GAM predicts that a neutral In-on-Se antisite (next to 3 In) in InGaSSe (R3m) (32-atom cell, from the pure elements) (remark: doubtful: it includes the strain energy of another functional's geometry) has a defect formation enthalpy ΔH$_{f}$ of 2.5 eV.

GGA-PBEsol predicts that a neutral missing O atom in LiO (lithium peroxide) (P$\bar{6}$m2) (48-atom cell, O-rich) (remark: doubtful: the cell, or its vacuum, may be too small for this result) has a defect formation enthalpy ΔH$_{f}$ of 0.2 eV.

WC predicts that a neutral missing Mg atom in MgRuSi$_{4}$ (Fmmm) (24-atom cell, from the pure elements) (remark: doubtful: it includes the strain energy of another functional's geometry) has a defect formation enthalpy ΔH$_{f}$ of 1.2 eV.

GGA-PBEsol predicts that a neutral In vacancy (site 4 of 5) in MgLa3In12 (P4/mmm) (32-atom cell, from the pure elements) has a defect formation enthalpy ΔH$_{f}$ of 1.5 eV.

HSE gives a neutral missing Cl atom (4-fold site) in RbBeCl$_{3}$ (C2/m) (30-atom cell, from the pure elements) a defect formation enthalpy ΔH$_{f}$ of 4.6 eV.

GGA-PBEsol predicts that a neutral Nb vacancy (site 1 of 5) in Nb14MoIn (P4/mmm) (32-atom cell, from the pure elements) has a defect formation enthalpy ΔH$_{f}$ of 2.5 eV.

MACE-MPA-0 (machine-learned potential) predicts that a neutral Ir antisite on the Ni site in Y$_{2}$IrNi (P4/mmm) (32-atom cell, from the pure elements) has a defect formation enthalpy ΔH$_{f}$ of -0.8 eV.

GGA-PBEsol predicts that a neutral missing Sm atom in SmSF (P4/nmm) (24-atom cell, from the pure elements) has a defect formation enthalpy ΔH$_{f}$ of 8.4 eV.

r²SCAN+SOC gives a neutral Ga-on-Rh antisite in Rh2Ga5 (P-1) (28-atom cell, Rh-rich) (remark: doubtful: it includes the strain energy of another functional's geometry) a defect formation enthalpy ΔH$_{f}$ of 3.6 eV.

GGA-PBEsol predicts that a neutral Rh antisite on the Ti site in TiRhP (P31m) (27-atom cell, from the pure elements) has a defect formation enthalpy ΔH$_{f}$ of 1.9 eV.

r²SCAN+D3(BJ)-ATM gives a neutral missing Pt atom in a sheet of Ge$_{2}$PtS$_{2}$Te$_{2}$ (35-atom cell, from the pure elements) (remark: doubtful: it includes the strain energy of another functional's geometry) a defect formation enthalpy ΔH$_{f}$ of 2.7 eV.

rev-vdW-DF2 gives a neutral Zn vacancy (site 2 of 2) in Rh4CuZn3 (I4/mmm) (32-atom cell, from the pure elements) (remark: doubtful: it includes the strain energy of another functional's geometry) a defect formation enthalpy ΔH$_{f}$ of 2.6 eV.

MACE-MPA-0 (machine-learned potential) predicts that a neutral N vacancy (site 4 of 6) in Hf3Ti2VN6 (P3m1) (48-atom cell, from the pure elements) has a defect formation enthalpy ΔH$_{f}$ of 2.9 eV.

optB88-vdW predicts that a neutral missing Ge atom in IrGeP (Pmn2$_{1}$) (24-atom cell, from the pure elements) (remark: doubtful: it includes the strain energy of another functional's geometry) has a defect formation enthalpy ΔH$_{f}$ of 2.5 eV.

r²SCAN+rVV10 gives the neutral Pd self-interstitial in MnPt$_{4}$PdAs (P4/mmm) (28-atom cell, from the pure elements) a defect formation enthalpy ΔH$_{f}$ of 1.7 eV.

SevenNet-0 (machine-learned potential) gives a neutral Cu vacancy in Y3PdCu2 (P4/mmm) (24-atom cell, from the pure elements) a defect formation enthalpy ΔH$_{f}$ of 0.8 eV.

SCAN+rVV10 gives a neutral missing Ca atom in CaPtPdGa$_{2}$ (I$\bar{4}$m2) (25-atom cell, from the pure elements) a defect formation enthalpy ΔH$_{f}$ of 3.4 eV.

MS0 predicts that a neutral O interstitial in In$_{4}$As$_{3}$Sb (P1) (32-atom cell, from the pure elements) (remark: doubtful: it includes the strain energy of another functional's geometry) has a defect formation enthalpy ΔH$_{f}$ of -1.0 eV.

HSE gives a neutral Pd antisite on the Ni site (site 3 of 3) in PdNi$_{3}$Se$_{6}$ (R3) (30-atom cell, from the pure elements) (remark: doubtful: it includes the strain energy of another functional's geometry) a defect formation enthalpy ΔH$_{f}$ of -0.1 eV.

r²SCAN+rVV10 predicts that a neutral missing S atom (site 2 of 3) in Sn$_{5}$S$_{6}$Se$_{4}$ (P$\bar{3}$m1) (45-atom cell, from the pure elements) has a defect formation enthalpy ΔH$_{f}$ of 1.8 eV.

PET-OMAD-S (machine-learned potential) gives a neutral Ga antisite on the Sb site in In$_{2}$GaAsSb$_{2}$ (I$\bar{4}$m2) (30-atom cell, from the pure elements) a defect formation enthalpy ΔH$_{f}$ of 1.2 eV.

SevenNet-0 (machine-learned potential) predicts that a neutral Pd interstitial in NaPdTl2F6 (I4/mmm) (30-atom cell, from the pure elements) (remark: doubtful) has a defect formation enthalpy ΔH$_{f}$ of 1.1 eV.

r²SCAN gives a neutral missing O atom in SrW$_{4}$O$_{12}$ (Im$\bar{3}$m) (34-atom cell, from the pure elements) a defect formation enthalpy ΔH$_{f}$ of 5.9 eV.

SevenNet-0 (machine-learned potential) predicts that a neutral Au-on-Ca antisite in Ca2AuGa (P4/mmm) (32-atom cell, from the pure elements) has a defect formation enthalpy ΔH$_{f}$ of 0.4 eV.

r²SCAN gives a neutral W antisite on the Mo site in W$_{3}$Mo (P4/mmm) (32-atom cell, W-rich) a defect formation enthalpy ΔH$_{f}$ of 0.0 eV.

r²SCAN predicts that a neutral He interstitial in Rb2CaCdF6 (Fm-3m) (40-atom cell, from the pure elements) has a defect formation enthalpy ΔH$_{f}$ of 0.5 eV.

GGA-PBEsol predicts that a neutral Cs vacancy in CsRbAg2HfSe4 (P2) (36-atom cell, from the pure elements) has a defect formation enthalpy ΔH$_{f}$ of 3.1 eV.

rVV10 predicts that a neutral Ta antisite on the Pt site in Ta$_{4}$Pt (I4/m) (25-atom cell, Ta-rich) (remark: doubtful: it includes the strain energy of another functional's geometry) has a defect formation enthalpy ΔH$_{f}$ of 0.1 eV.

r²SCAN+rVV10 predicts that a neutral missing Sc atom in SrSc$_{2}$FeO$_{6}$ (R$\bar{3}$) (30-atom cell, from the pure elements) (remark: doubtful: it includes the strain energy of another functional's geometry) has a defect formation enthalpy ΔH$_{f}$ of 7.2 eV.

rSCAN predicts that a neutral missing P atom (site 1 of 4) in Al$_{8}$P$_{5}$Sb$_{3}$ (Amm2) (32-atom cell, from the pure elements) (remark: doubtful: it includes the strain energy of another functional's geometry) has a defect formation enthalpy ΔH$_{f}$ of 4.4 eV.

MACE-MPA-0 (machine-learned potential) predicts that a neutral missing Bi atom (6-fold site) in Li$_{4}$Ba$_{3}$Bi$_{4}$ (C2/m) (33-atom cell, from the pure elements) has a defect formation enthalpy ΔH$_{f}$ of 2.4 eV.

r²SCAN predicts that a neutral Sc vacancy (next to 1 Ga and 5 Te) in Sc5GaTe4 (I4/m) (30-atom cell, from the pure elements) has a defect formation enthalpy ΔH$_{f}$ of 1.3 eV.